[TM] orthorhombic Au₅Sb₃ in Pmm2, V_Sb⁰ defect (site 1 of 3), 32-atom cell: electronic DOS in a window of about ±0.4 eV centered on the Fermi energy = 0.402 states/eV per atom
[MACE-MPA-0 (machine-learned potential)] Ta2CrWN2 in P4mm: θD from elastic constants = 404.6 K